Computed values

[rVV10] monoclinic BiSb₃Se₆ [Cm]: bulk modulus B0 = 34 GPa
[rVV10] monoclinic BiSAt [P2₁/m]: bulk modulus B0 = 19 GPa
[MACE-MPA-0 (machine-learned potential)] cubic V₄WMn [F4̄3m]: bulk modulus B0 = 153 GPa
[HISS] tetragonal ZnAlCu₂Mg₈ [P422]: bulk modulus B0 = 51 GPa
[DFT (PBEsol)] SrCa2Cd3O6 [C2/m]: bulk modulus B0 = 121 GPa
[Hartree-Fock] rhombohedral WAg₃O₃F₃ [R3] (remark: doubtful: it relaxed to a cell whose proportions differ from the given one's by over 8%): bulk modulus B0 = 42 GPa
[PET-OMAD-S (machine-learned potential)] tetragonal GaCuPt₂ [I4/mmm]: bulk modulus B0 = 199 GPa
[DFT (r2SCAN)] Nb5Pb [Cmmm]: bulk modulus B0 = 164 GPa
[PET-OMAD-S (machine-learned potential)] hexagonal ZnPtLa [P6̄m2] (remark: doubtful: it relaxed to a cell whose proportions differ from the given one's by over 8%): bulk modulus B0 = 80 GPa
[PET-OMAD-S (machine-learned potential)] orthorhombic SnCa₂Te₃ [Immm]: bulk modulus B0 = 39 GPa
[SevenNet-l3i5 (machine-learned potential)] monoclinic YNa₂AsO₄ [P2/m]: bulk modulus B0 = 82 GPa
[rVV10] monoclinic ZrHfBr₈ [P2]: bulk modulus B0 = 15 GPa
[DFT (PBEsol)] hexagonal Pt₅W [P6̄2m]: bulk modulus B0 = 307 GPa
[PET-OMat-S (machine-learned potential)] rhombohedral MgGeN₂ [R3m]: bulk modulus B0 = 125 GPa
[hybrid DFT (HSE06)] tetragonal Pt₂YCa [P4/mmm]: bulk modulus B0 = 80 GPa
[PET-OMAD-S (machine-learned potential)] HfSiGe2O8 [Cmmm]: bulk modulus B0 = 232 GPa
[DFT (PBEsol)] orthorhombic Ga₆AsSb₅ [Pmm2]: bulk modulus B0 = 53 GPa
[PET-MAD-S 1.6 (machine-learned potential)] tetragonal Al₂Ti₆C [P4/mmm]: bulk modulus B0 = 126 GPa
[DFT (PBEsol)] orthorhombic GaNb₈ [Fmmm]: bulk modulus B0 = 179 GPa
[DFT (PBEsol)] ST12 Ge: bulk modulus B0 = 61 GPa; vs measured: bulk modulus 76 GPa (Ge-III, st12, pressure derivative fixed at 5, compression)
[DFT (r2SCAN)] Cs3RbTlBr5 [P1]: bulk modulus B0 = 13 GPa
[hybrid DFT (HSE06)] rhombohedral GePb₃C₃Sn [R3m]: bulk modulus B0 = 41 GPa
[DFT (r2SCAN)] Ti4Pt4SnSi3 [P-43m]: bulk modulus B0 = 172 GPa
[DFT (PBEsol)] rhombohedral SnCu₂Ca [R3̄m]: bulk modulus B0 = 55 GPa
[DFT (PBEsol)] tetragonal SnZn₂Al₃ [P4/mmm]: bulk modulus B0 = 70 GPa
[DFT (PBEsol)] MgCu3B [Pm-3m]: bulk modulus B0 = 127 GPa
[PET-OMat-S (machine-learned potential)] tetragonal Cu₂HfCa [P4/mmm]: bulk modulus B0 = 66 GPa
[DFT (PBEsol)] CaZnVO4 [Imma]: bulk modulus B0 = 96 GPa
[DFT (PBEsol)] rhombohedral BiCu₂CsCl₆ [R3̄]: bulk modulus B0 = 15 GPa
[MACE-MPA-0 (machine-learned potential)] orthorhombic Cu₃TaTi₂ [Pmmm]: bulk modulus B0 = 130 GPa
[SG4] tetragonal AlPtPd₂ [P4/mmm]: bulk modulus B0 = 211 GPa
[hybrid DFT (HSE06)] Ir2NiAgAl4 [Cmmm]: bulk modulus B0 = 181 GPa